DFT results

- amorphous InGaZnO4 cooled from the melt at 3 K/ps, O atom (bonded to 1 In, 1 Ga and 2 Zn; 3.29 Å from the defect) at an O vacancy with one H 3.7 Å away (charge -1; as H on metal; the missing O was bonded to 1 In, 1 Ga and 2 Zn; the metals nearest to the vacant site are Ga at 1.2 Å, Ga at 1.7 Å, Ga at 2.8 Å, Zn at 3.0 Å and In at 3.3 Å): DFT-r2SCAN (remark: such values missed their lab check; a learned potential made the glass; it may ionize in a larger cell; metals trap two of the electrons, and in HSE06 such forms are almost never as stable as charge +1; the sign means little, as η is near 1) ¹⁷O quadrupole coupling constant (C_Q) 3.12 MHz, quadrupole asymmetry parameter η 0.99
- amorphous Ga-Zn-O with Ga:Zn = 1:1, O atom (bonded to 2 Ga and 2 Zn at 1.88 to 2.12 Å), pristine, quenched model 4: LAK on r2SCAN geometries (remark: such values missed their lab check; a learned potential made the glass) ¹⁷O quadrupole coupling constant (C_Q) 3.40 MHz
- In-Ga-Zn oxide (amorphous, 5:1:6 metal atomic ratio), O atom (bonded to 3 In and 1 Ga; 3.04 Å from the defect) at an O vacancy (charge +2; the missing O was bonded to 3 In; nearest metals In at 2.1 Å, In at 2.3 Å, In at 2.4 Å, In at 3.0 Å and In at 3.2 Å): HSE06 on r2SCAN geometries (remark: such values missed their lab check; a learned potential made the glass) ¹⁷O quadrupole coupling constant (C_Q) -2.06 MHz
- amorphous In-Ga-O with In:Ga = 1:5, O atom (bonded to 3 Ga; 2.91 Å from the defect) at an O vacancy holding two H (charge +2; as one H on metal and a hydroxyl; the missing O was bonded to 3 Ga; nearest metals Ga at 1.9 Å, Ga at 1.9 Å, Ga at 3.1 Å, Ga at 3.8 Å and Ga at 3.9 Å): DFT-r2SCAN (remark: such values missed their lab check; a learned potential made the glass) ¹⁷O quadrupole coupling constant (C_Q) 7.23 MHz, quadrupole asymmetry parameter η 0.62
- amorphous Ga-Zn oxide (Ga:Zn = 1:5), O atom (of a hydroxyl; neighbours Zn at 2.01 Å (which has 4 O), Zn at 2.06 Å (4 O), Zn at 2.10 Å (4 O); H at 0.968 Å; 0.97 Å from the defect) at interstitial H (charge +1; as a hydroxyl; nearest metals Zn at 2.6 Å, Zn at 2.6 Å, Zn at 2.7 Å, Zn at 3.1 Å and Ga at 3.4 Å): HSE06 on r2SCAN geometries (remark: such values missed their lab check; a learned potential made the glass; includes a lasting rearrangement of the glass) ¹⁷O quadrupole coupling constant (C_Q) -6.46 MHz, quadrupole asymmetry parameter η 0.22
- amorphous Ga-Zn-O with Ga:Zn = 5:1, O atom (bonded to 3 Ga and 1 Zn; 3.32 Å from the defect) at an O vacancy (charge +2; the missing O was bonded to 3 Ga; nearest metals Ga at 2.2 Å, Ga at 2.5 Å, Ga at 2.6 Å, Ga at 3.1 Å and Zn at 3.1 Å): HSE06 on r2SCAN geometries (remark: such values missed their lab check; a learned potential made the glass) ¹⁷O quadrupole coupling constant (C_Q) 2.94 MHz
- In-Ga-Zn oxide (amorphous, 1:2:1 metal atomic ratio), O atom (bonded to 1 In, 1 Ga and 1 Zn; 3.54 Å from the defect) at an O vacancy (charge +2; the missing O was bonded to 2 Ga and 1 Zn; nearest metals Zn at 2.1 Å, Ga at 2.3 Å, Ga at 2.9 Å, Ga at 3.0 Å and Zn at 3.7 Å): DFT-r2SCAN (remark: such values missed their lab check; a learned potential made the glass) ¹⁷O quadrupole coupling constant (C_Q) 5.35 MHz, quadrupole asymmetry parameter η 0.55
- amorphous In-Zn-O with In:Zn = 2:1, O atom (bonded to 4 In; 4.00 Å from the defect) at an O vacancy holding one H (charge +1; as H on metal; the missing O was bonded to 3 In and 1 Zn; nearest metals In at 2.3 Å, In at 2.4 Å, In at 2.4 Å, Zn at 2.7 Å and In at 2.9 Å): LAK on r2SCAN geometries (remark: such values missed their lab check; a learned potential made the glass; the structure isn't a minimum in HSE06; includes a lasting rearrangement of the glass) ¹⁷O quadrupole coupling constant (C_Q) -3.43 MHz